Formula	Symmetry	System	Method	Remark	Result
Cu6 supported on Si(100)-2×1 saturated with NH$_2$ and H (one of each per dimer, all NH$_2$ on the same side of the row)	-	unreacted on the surface	r2SCAN+rVV10	this method missed its lab check; an atom lies within the surface; a larger cell may hold a lower, longer shape; rests on an intact structure that is metastable against reacting with the surface; the flat form isn't level	energy of the heaped or upright form less the flat-lying form -0.45 eV
a-Al$_2$O$_3$ with an OH site density of 7.2 sites/nm²	-	reaction O-[C3H7Cl2Si]* + MoCl5 → O-MoCl4* + [C3H7Cl2Si]Cl at a full inhibitor layer of trichloro(propyl)silane (bound by Si(nPr)Cl3 + H* → SiC3H7Cl2* + HCl; 2.7 per nm²), cell footprint 1.11 nm², gas pressure set to 10 Pa	transition-state theory on r2SCAN+rVV10	not checked against measurements; one patch of a glass that a learned potential made; the slab has a lower form; with estimated vibrations	log10 of the prefactor of the reaction from the adsorbed state in s⁻¹ (400 °C) 10.6; log10 of the rate constant of the reaction from the adsorbed state in s⁻¹ (400 °C) -1.5
hydroxylated (-111) face of monoclinic-phase HfO$_2$ with singly coordinated OH at 2.3 nm⁻² and bridging OH at 2.3 nm⁻²	-	band of the bend of OH bonded to two Hf (the highest in wavenumber of 3 such; one mode per cell) at the reacting site after the step O-H* + MoO2Cl2 → O-MoO2Cl* + HCl, simulation cell of 1.3 nm²	r2SCAN+rVV10	such values missed their lab check in r2SCAN+rVV10; the product may have lower forms	harmonic wavenumber 1027 cm-1; harmonic wavenumber with D in place of H 746 cm-1
amorphous In-Zn oxide (In:Zn = 1:2)	-	O atom (bonded to 2 In and 2 Zn at 2.01 to 2.13 Å), defect-free, quenched sample 1	LAK on r2SCAN geometries	such values missed their lab check; a learned potential made the glass	quadrupole coupling C_Q of ¹⁷O -3.37 MHz
polar orthorhombic (Pca21) ZrO2	-	(101) film at +1% biaxial strain, single domain, axis 1 the long one and 3 along the polarization as counted from fluorite	LDA	not checked against measurements	elastic constant C11 383 GPa; elastic constant C22 397 GPa; elastic constant C33 374 GPa; elastic constant C23 130 GPa; elastic constant C13 120 GPa; elastic constant C12 150 GPa
AlN(0001), with three F for every four top Al atoms	-	etch step *AlF2 + HCl(g) → *AlF2-Cl + H (on 1 N) (HCl splitting its H-Cl bond), cell area 1.00 nm²	ωB97M-V//r2SCAN+rVV10	not checked against measurements; a higher saddle may lie on the way; a lower path may exist; the polar slab has an unscreened field; the saddle covers only a later part of the step	activation barrier (from the adsorbed state) 1.40 eV; transition-state energy (relative to the separated reactants) 0.31 eV
anatase (O$_2$Ti)	-	Ni$_\text{Ti}$, under the most favourable growth conditions for the dopant, Δμ_Ni = -1.38 eV and Δμ_Ti = -7.8 eV relative to the elemental phases	r2SCAN with HSE06 band edges	not checked against measurements	formation energy with Fermi level at valence band top (charge +3) -0.28 eV; formation energy with Fermi level at valence band top (charge +2) 0.27 eV; formation energy with Fermi level at valence band top (charge +1) 2.14 eV; formation energy with Fermi level at valence band top (charge 0) 2.12 eV; formation energy with Fermi level at valence band top (charge -1) 3.73 eV; formation energy with Fermi level at valence band top (charge -2) 5.66 eV
a-SiO$_2$ after densification	-	one Xe atom	r2SCAN on r2SCAN+rVV10 geometries	not checked against measurements; the glass is a bond-switching model	barrier to permeation (highest point of the easiest path through the glass, relative to the free gas, median over 5 cells) 4.95 eV; barrier to diffusion (highest point of the easiest path through the glass, relative to the lowest site, median over 5 cells) 3.91 eV
GaLu$_6$Ni$_2$	Immm	r2SCAN-optimized geometry with lattice parameters a < b < c	PBEsol + Boltzmann transport with a constant relaxation time	the same calculation in r2SCAN missed its lab check on Hall coefficients for a constant mean free path; a component's sign depends on the scattering that is assumed	ordinary weak-field Hall coefficient at 295 K (negative if electron-like) (field along a) -1.97 ×10⁻¹⁰ m³/C; ordinary weak-field Hall coefficient at 295 K (negative if electron-like) (field along b) 14.5 ×10⁻¹⁰ m³/C; ordinary weak-field Hall coefficient at 295 K (negative if electron-like) (field along c) 6.52 ×10⁻¹⁰ m³/C; ordinary weak-field Hall coefficient at 295 K (negative if electron-like) (averaged over directions) 6.36 ×10⁻¹⁰ m³/C
gas-phase reaction WHCl3 → WCl2 + HCl	-	-	transition-state theory on r2SCAN-D4//PBE0-D3(BJ)	not checked against measurements; the products need a change of spin	log10 of the high-pressure rate constant in s⁻¹ (200 °C) -20.2; log10 of the high-pressure rate constant in s⁻¹ (300 °C) -14.1; log10 of the high-pressure rate constant in s⁻¹ (400 °C) -9.9
SiN(C(CH$_3$)(NCH(CH$_3$)$_2$))(CH(CH$_3$)$_2$)/Co(0001) adsorption system	-	-	rev-vdW-DF2	this method missed its lab check	formation energy (against CH4(g), NH3(g), SiH4(g) and H2(g)) 4.67 eV
amorphous In-Ga-Zn oxide (In:Ga:Zn = 1:1:2)	-	O atom (bonded to 1 In and 2 Ga at 1.80 to 2.09 Å), defect-free, quenched sample 2	r2SCAN with semicore states	such values missed their lab check; a learned potential made the glass	quadrupole coupling C_Q of ¹⁷O 3.88 MHz